DFT (PBE) gives V3Nb2TaN6 [Pm] (-2% uniaxial strain along [010]) a DOS within ~0.4 eV of EF of 0.165 states/eV per atom.

vdW-DF gives V3Ag2S6Te [P-62m] (+2.4% uniaxial strain along [1-100], other dimensions held) a DOS within ~0.4 eV of EF of 0.481 states/eV per atom.

optB86b-vdW gives Pt2TiCu9 [P4/mmm] (on the lattice of Pt2NiCu9) a DOS within ~0.4 eV of EF of 0.594 states/eV per atom.

DFT (PBE) predicts that RuTi2La3O9 [P4/mmm] (at 16 GPa) has a DOS within ~0.4 eV of EF of 0.326 states/eV per atom.